Calculated properties

gaseous SnMe4, name: tetramethyltin; G0W0@ωB97X-D3(BJ)//ωB97X-D3(BJ) (remark: not checked against measurements); binding energy of occupied level 2 (counted from the highest, with levels of like energy grouped) 13.8 eV; binding energy of occupied level 3 (counted from the highest, with levels of like energy grouped) 14.1 eV; binding energy of occupied level 4 (counted from the highest, with levels of like energy grouped) 14.9 eV; binding energy of occupied level 5 (counted from the highest, with levels of like energy grouped) 21.8 eV; binding energy of occupied level 6 (counted from the highest, with levels of like energy grouped) 22.5 eV
gaseous BaI2, name: barium diiodide; G0W0@ωB97X-D3(BJ)//ωB97X-D3(BJ) (remark: not checked against measurements); binding energy of occupied level 2 (counted from the highest, with levels of like energy grouped) 9.3 eV; binding energy of occupied level 3 (counted from the highest, with levels of like energy grouped) 9.8 eV; binding energy of occupied level 4 (counted from the highest, with levels of like energy grouped) 19.4 eV
gaseous In(hfac), name: (hexafluoroacetylacetonato)indium; G0W0@ωB97X-D3(BJ)//ωB97X-D3(BJ) (remark: not checked against measurements); binding energy of occupied level 2 (counted from the highest, with levels of like energy grouped) 9.8 eV; binding energy of occupied level 3 (counted from the highest, with levels of like energy grouped) 10.8 eV; binding energy of occupied level 4 (counted from the highest, with levels of like energy grouped) 12.4 eV; binding energy of occupied level 5 (counted from the highest, with levels of like energy grouped) 13.8 eV; binding energy of occupied level 6 (counted from the highest, with levels of like energy grouped) 14.8 eV; binding energy of occupied level 7 (counted from the highest, with levels of like energy grouped) 15.1 eV
gaseous SnCl2(NCMe), name: (acetonitrile)dichlorotin; G0W0@ωB97X-D3(BJ)//ωB97X-D3(BJ) (remark: not checked against measurements); binding energy of occupied level 2 (counted from the highest, with levels of like energy grouped) 10.8 eV; binding energy of occupied level 3 (counted from the highest, with levels of like energy grouped) 11.1 eV; binding energy of occupied level 4 (counted from the highest, with levels of like energy grouped) 11.4 eV; binding energy of occupied level 5 (counted from the highest, with levels of like energy grouped) 11.7 eV; binding energy of occupied level 6 (counted from the highest, with levels of like energy grouped) 12.3 eV; binding energy of occupied level 7 (counted from the highest, with levels of like energy grouped) 13.5 eV
gaseous MgCp(OSiMe3), name: (cyclopentadienyl)(trimethylsiloxo)magnesium; G0W0@ωB97X-D3(BJ)//ωB97X-D3(BJ) (remark: not checked against measurements); binding energy of occupied level 2 (counted from the highest, with levels of like energy grouped) 9.7 eV; binding energy of occupied level 3 (counted from the highest, with levels of like energy grouped) 11.4 eV; binding energy of occupied level 4 (counted from the highest, with levels of like energy grouped) 12.4 eV; binding energy of occupied level 5 (counted from the highest, with levels of like energy grouped) 13.1 eV; binding energy of occupied level 6 (counted from the highest, with levels of like energy grouped) 13.4 eV; binding energy of occupied level 7 (counted from the highest, with levels of like energy grouped) 13.4 eV
gaseous Te(NEt2)(OH), name: (diethylamido)(hydroxo)tellurium; G0W0@ωB97X-D3(BJ)//ωB97X-D3(BJ) (remark: not checked against measurements); binding energy of occupied level 2 (counted from the highest, with levels of like energy grouped) 8.9 eV; binding energy of occupied level 3 (counted from the highest, with levels of like energy grouped) 10.7 eV; binding energy of occupied level 4 (counted from the highest, with levels of like energy grouped) 12.2 eV; binding energy of occupied level 5 (counted from the highest, with levels of like energy grouped) 12.2 eV; binding energy of occupied level 6 (counted from the highest, with levels of like energy grouped) 12.6 eV; binding energy of occupied level 7 (counted from the highest, with levels of like energy grouped) 12.8 eV
gaseous SnMeF, name: fluoro(methyl)tin; G0W0@ωB97X-D3(BJ)//ωB97X-D3(BJ) (remark: not checked against measurements); binding energy of occupied level 2 (counted from the highest, with levels of like energy grouped) 12.5 eV; binding energy of occupied level 3 (counted from the highest, with levels of like energy grouped) 13.4 eV; binding energy of occupied level 4 (counted from the highest, with levels of like energy grouped) 14.2 eV; binding energy of occupied level 5 (counted from the highest, with levels of like energy grouped) 15.9 eV; binding energy of occupied level 6 (counted from the highest, with levels of like energy grouped) 22.2 eV; binding energy of occupied level 7 (counted from the highest, with levels of like energy grouped) 34.3 eV
gaseous SbF5, name: antimony pentafluoride; G0W0@ωB97X-D3(BJ)//ωB97X-D3(BJ) (remark: not checked against measurements); binding energy of occupied level 2 (counted from the highest, with levels of like energy grouped) 16.3 eV; binding energy of occupied level 3 (counted from the highest, with levels of like energy grouped) 16.8 eV; binding energy of occupied level 4 (counted from the highest, with levels of like energy grouped) 17.4 eV; binding energy of occupied level 5 (counted from the highest, with levels of like energy grouped) 18.8 eV; binding energy of occupied level 6 (counted from the highest, with levels of like energy grouped) 22.1 eV; binding energy of occupied level 7 (counted from the highest, with levels of like energy grouped) 37.4 eV
gaseous AlBrI2, name: bromodiiodoaluminium; G0W0@ωB97X-D3(BJ)//ωB97X-D3(BJ) (remark: not checked against measurements); binding energy of occupied level 2 (counted from the highest, with levels of like energy grouped) 10.3 eV; binding energy of occupied level 3 (counted from the highest, with levels of like energy grouped) 10.6 eV; binding energy of occupied level 4 (counted from the highest, with levels of like energy grouped) 11.0 eV; binding energy of occupied level 5 (counted from the highest, with levels of like energy grouped) 11.7 eV; binding energy of occupied level 6 (counted from the highest, with levels of like energy grouped) 12.2 eV; binding energy of occupied level 7 (counted from the highest, with levels of like energy grouped) 12.4 eV
gaseous MgH(NEtMe), name: (ethylmethylamido)hydridomagnesium; G0W0@ωB97X-D3(BJ)//ωB97X-D3(BJ) (remark: not checked against measurements); binding energy of occupied level 2 (counted from the highest, with levels of like energy grouped) 10.1 eV; binding energy of occupied level 3 (counted from the highest, with levels of like energy grouped) 11.2 eV; binding energy of occupied level 4 (counted from the highest, with levels of like energy grouped) 12.3 eV; binding energy of occupied level 5 (counted from the highest, with levels of like energy grouped) 12.8 eV; binding energy of occupied level 6 (counted from the highest, with levels of like energy grouped) 13.6 eV; binding energy of occupied level 7 (counted from the highest, with levels of like energy grouped) 14.3 eV
gaseous ZnClBr, name: bromochlorozinc; G0W0@ωB97X-D3(BJ)//ωB97X-D3(BJ) (remark: not checked against measurements); binding energy of occupied level 2 (counted from the highest, with levels of like energy grouped) 12.1 eV; binding energy of occupied level 3 (counted from the highest, with levels of like energy grouped) 12.6 eV; binding energy of occupied level 4 (counted from the highest, with levels of like energy grouped) 13.7 eV; binding energy of occupied level 5 (counted from the highest, with levels of like energy grouped) 18.7 eV; binding energy of occupied level 6 (counted from the highest, with levels of like energy grouped) 18.9 eV; binding energy of occupied level 7 (counted from the highest, with levels of like energy grouped) 24.3 eV
gaseous InH3(C2H4), name: (ethylene)trihydridoindium; G0W0@ωB97X-D3(BJ)//ωB97X-D3(BJ) (remark: not checked against measurements); binding energy of occupied level 2 (counted from the highest, with levels of like energy grouped) 11.3 eV; binding energy of occupied level 3 (counted from the highest, with levels of like energy grouped) 14.0 eV; binding energy of occupied level 4 (counted from the highest, with levels of like energy grouped) 14.4 eV; binding energy of occupied level 5 (counted from the highest, with levels of like energy grouped) 15.8 eV; binding energy of occupied level 6 (counted from the highest, with levels of like energy grouped) 17.3 eV; binding energy of occupied level 7 (counted from the highest, with levels of like energy grouped) 20.5 eV
gaseous AlHMeCl, name: chlorohydrido(methyl)aluminium; G0W0@ωB97X-D3(BJ)//ωB97X-D3(BJ) (remark: not checked against measurements); binding energy of occupied level 2 (counted from the highest, with levels of like energy grouped) 12.2 eV; binding energy of occupied level 3 (counted from the highest, with levels of like energy grouped) 12.5 eV; binding energy of occupied level 4 (counted from the highest, with levels of like energy grouped) 14.4 eV; binding energy of occupied level 5 (counted from the highest, with levels of like energy grouped) 14.9 eV; binding energy of occupied level 6 (counted from the highest, with levels of like energy grouped) 22.5 eV; binding energy of occupied level 7 (counted from the highest, with levels of like energy grouped) 24.8 eV
gaseous AlMe3(CO), name: carbonyltrimethylaluminium; G0W0@ωB97X-D3(BJ)//ωB97X-D3(BJ) (remark: not checked against measurements); binding energy of occupied level 2 (counted from the highest, with levels of like energy grouped) 12.1 eV; binding energy of occupied level 3 (counted from the highest, with levels of like energy grouped) 13.3 eV; binding energy of occupied level 4 (counted from the highest, with levels of like energy grouped) 13.6 eV; binding energy of occupied level 5 (counted from the highest, with levels of like energy grouped) 16.5 eV; binding energy of occupied level 6 (counted from the highest, with levels of like energy grouped) 17.9 eV; binding energy of occupied level 7 (counted from the highest, with levels of like energy grouped) 20.8 eV
gaseous InCl3(NHMe2), name: trichloro(dimethylamine)indium; G0W0@ωB97X-D3(BJ)//ωB97X-D3(BJ) (remark: not checked against measurements); binding energy of occupied level 2 (counted from the highest, with levels of like energy grouped) 11.3 eV; binding energy of occupied level 3 (counted from the highest, with levels of like energy grouped) 12.3 eV; binding energy of occupied level 4 (counted from the highest, with levels of like energy grouped) 12.4 eV; binding energy of occupied level 5 (counted from the highest, with levels of like energy grouped) 14.7 eV; binding energy of occupied level 6 (counted from the highest, with levels of like energy grouped) 14.7 eV; binding energy of occupied level 7 (counted from the highest, with levels of like energy grouped) 14.8 eV